Crystal	Symmetry	System	Theory	Remark	Result
α-cristobalite SiO2(101) with 4.9 Q³ silanols/nm²	-	Sb atom (in C5H14OSbSiTe; bonded to O and Te, and to O of the surface) of the adsorbed product of the step O-Sb(OEt)2* + Te(SiMe3)2 → O-Sb(OEt)(Te(SiMe3))* + SiMe3(OEt) (earlier: Sb(OEt)3 binds at O-H and loses OEt as EtOH), surface coverage 0.61 nm⁻²	r²SCAN ΔSCF on r²SCAN+rVV10 geometries	not checked against measurements; the product may have lower forms; less sure, as electrons probably drifted into a level that the hole pulls down	core-level Sb 3d5/2 binding-energy shift (relative to Sb bonded to 3 O in gaseous Sb(OEt)3) -0.13 eV; final-state (screening) part of the Sb 3d5/2 shift (relative to Sb bonded to 3 O in gaseous Sb(OEt)3) -1.09 eV
Mg/W co-substituted Pca2₁ Hf0.5Zr0.5O2 (Mg on 6.25% of cation sites, W on 6.25% of cation sites)	-	zero pressure, single Hf14Zr14Mg2W2O64 SQS realization, lowest switching path found with all atoms free to move independently, 32 f.u.	r²SCAN+rVV10	not checked against measurements	ferroelectric switching energy barrier 35.6 meV per formula unit
CSi	P63mc	W on the Si sublattice at the C-terminated core of the Frank partial dislocation of vacancy character, 4H polytype, b = 1/4[0001], line direction ⟨11-20⟩, fault plane (0001), lowest-energy core found, one defect every 12.3 Å along the line	r²SCAN	-	shortest interatomic distance from W in the bulk crystal (charge state +1) 1.98 angstrom; q_Löwdin(W), bulk, defect charge +1 1.18 e; m_Hirshfeld(W) in the bulk, q = +1 0.67 μ_B
amorphous In-Ga-Zn-O (In:Ga:Zn = 3:1:1)	-	O atom (of a hydroxyl; neighbours Ga at 1.99 Å (which has 6 O), In at 2.21 Å (5 O), In at 2.51 Å (6 O); H at 0.982 Å; 0.98 Å from the defect) at interstitial H (charge +1; as a hydroxyl; nearest metals Ga at 2.4 Å, In at 2.6 Å, In at 2.7 Å, Zn at 2.8 Å and In at 3.0 Å), broadened by 1 eV, energy scale aligned to the experimental peak of ZnO	r²SCAN with half a core hole	not checked against measurements; a learned potential made the glass	O K-edge absorption cross section at the 1st of 2 peaks 0.91 Mb; oxygen K-edge photoabsorption cross section at peak 2 of 2 1.30 Mb